DFT results

## gas-phase NH3 activation by Rh(CH2CHCH2)(CO)2 through oxidative addition to yield RhH(CH2CHCH2)(NH2)(CO)2
CCSD(T)//ωB97X-D3(BJ) results
remark: the same calculation in ωB97M-V missed its lab check on activation energies; its basis overbinds saddles with such heavy atoms, so the barrier is probably too low
enthalpy of activation at 298 K (singlet pathway, from separated reactants): 161.5 kJ/mol

## CNH2 adsorbed on Ir(111)
RPBE//rev-vdW-DF2 results
remark: the same calculation in rev-vdW-DF2 missed its lab check
formation energy relative to CH4(g), NH3(g) and H2(g): 1.20 eV

## gaseous C6F4 (SMILES Fc1c#cc(F)c(F)c1F)
ωB97M-V//ωB97X-D3(BJ) results
remark: not checked against measurements
adiabatic EA: 2.15 eV

## Mo Σ7 (321)[-111] symmetric tilt GB (bcc) containing H, 0.93 nm² per solute atom
DFT (r2SCAN) results
remark: only its sign was checked against measurements
Rice-Wang change in work of separation per solute atom, solute at its most stable site on either fracture surface (negative if embrittling): -0.67 eV
W_sep(segregated) − W_sep(clean), solute at the lowest-energy site on either fracture surface: -0.12 J/m²

## amorphous InGaZnO4, Ga atom (bonded to 4 O; 2.90 Å from the defect) at an O vacancy holding one H (charge +1; as H on metal; the missing O was bonded to 2 Ga and 1 Zn; nearest metals Ga at 1.8 Å, Zn at 1.8 Å, Ga at 2.9 Å, Zn at 3.8 Å and Ga at 3.9 Å)
DFT (r2SCAN) results
remark: not checked against measurements; a learned potential made the glass; without the cell's charged background, about 0.2 eV higher per unit of positive charge; with the core hole its sign may differ
ΔEB(Ga 1s, initial state) with respect to the pristine-film Ga average: 0.34 eV
defect-induced initial-state shift in the Ga 1s binding energy of the same atom: 0.42 eV

## capture of a free electron by vapor-phase Mo(NH2)3 with dissociation to Mo(NH2)2⁻ + NH2
r2SCAN-D4//ωB97X-D3(BJ) results
remark: not checked against measurements
0 K thermochemical limit for the reaction: 3.20 eV

## TiN(100) (clean surface), reaction GaMe3 → GaMe2* + Me* (GaMe3 = trimethylgallium), lateral cell area: 1.16 nm²
r2SCAN+rVV10 results
remark: the saddle may be that of another motion
dTS(Ga–C) of the bond cleaved in the reaction: 3.66 angstrom
lower limit on the imaginary-mode wavenumber at the TS: 30 cm⁻¹

## beta-silicon nitride (P6_3/m), interstitial N, charge +2, spin 1/2, about Cs symmetry, nucleus: N with 1 N at 1.17 Å and 1 Si at 1.74 Å, part of the defect and with the most spin
PBEsol on HSE06 geometries results
isotropic hyperfine parameter A_iso of ¹⁴N: 19.2 MHz
¹⁴N dipolar HFCC A_dip (A∥ = A_iso + 2A_dip): 28.4 MHz
quadrupolar coupling constant CQ for nitrogen-14: 4.04 MHz
local spin population from Voronoi analysis: 0.506 electrons

## Ba-doped polar orthorhombic HfO2 (Pca2₁) with Ba on 3.12% of cation sites and charge-compensating vacancies on 1.56% of O sites, in-plane lattice fixed to the polar phase's (111) plane at +2% biaxial strain, most stable orientation of this phase, one Hf31BaO63 special quasirandom structure
DFT (LDA) results
remark: not checked against measurements
shortest lattice parameter of the pseudocubic cell: 5.022 angstrom
intermediate pseudocubic lattice constant: 5.053 angstrom
max(apc, bpc, cpc): 5.246 angstrom

## a-SiO2 with a free-OH surface coverage of 1.4 groups/nm², etch step (*O)3Si(OH) + HCl(g) → (*O)3SiCl + H2O(g) (HCl replacing OH), initial coordination shell of the reacting Si: 4 O at 1.62, 1.64, 1.64 and 1.66 Å, scissile bond 1.62 Å, supercell area 1.45 nm²
transition-state theory on HSE06-D3(BJ)//r2SCAN+rVV10 with a ωB97M-V cluster correction results
remark: r2SCAN+rVV10 missed its lab check on barriers; one patch of a glass that a learned potential made; one site of one small amorphous model; other bonds change too; the surface is metastable, as it has a lower form
log10 of the elementary-step rate per free surface site in s⁻¹ from the gas at p = 1 Torr and T = 25 °C: -13.9
log10 of the elementary-step rate per free surface site in s⁻¹ from the gas at p = 1 Torr and T = 250 °C: -7.1
log10 of the elementary-step rate per free surface site in s⁻¹ from the gas at p = 1 Torr and T = 600 °C: -3.5
decadic logarithm of the barrier-crossing rate constant in s⁻¹ from the adsorbed state at 25 °C: -9.8
decadic logarithm of the barrier-crossing rate constant in s⁻¹ from the adsorbed state at 250 °C: -0.6
decadic logarithm of the barrier-crossing rate constant in s⁻¹ from the adsorbed state at 600 °C: 4.3

## rutile germania (P4_2/mnm), As substitutional on Ge, +1 charge state, 1 × 10²⁰ defects per cm³, excluding scattering by free carriers, isotropic average
HSE06 (partly with r2SCAN force constants) + T-matrix and Boltzmann transport results
remark: the same calculation in r2SCAN missed its lab check on dopants that give free carriers; the defect's scattering is probably a little low; the change in the bonds probably reaches beyond the atoms calculated
300 K lattice thermal conductivity with phonon MFPs boundary-limited to 20 nm: 14.7 W/(m K)
300 K lattice thermal conductivity with phonon MFPs boundary-limited to 100 nm: 26.7 W/(m K)
300 K lattice thermal conductivity with phonon MFPs boundary-limited to 1000 nm: 41.0 W/(m K)

## nitrogen substituting for oxygen in amorphous indium gallium zinc oxide (In:Ga:Zn = 5:1:6), O site originally coordinated by three Zn at 1.94, 1.97 and 2.03 Å and one In at 2.10 Å
DFT (r2SCAN) results
remark: a learned potential made the glass; not checked against measurements, and a related check on crystals missed; a single hole may be bound too weakly; one site in one model
(0/+) defect level below the bottom of the conduction band: 0.38 eV
(0/+) defect level above the top of the valence band: 0.64 eV